| crystal | symmetry | theory | polycrystalline shear wave velocity [km/s] | Debye temperature from elastic constants [K] |
|---|---|---|---|---|
| RbKS5 | Cm | r2SCAN meta-GGA | 1.357 | 143.4 |
| Sc2TeSe | #1 | SevenNet-l3i5 (machine-learned potential) | 2.446 | 285.5 |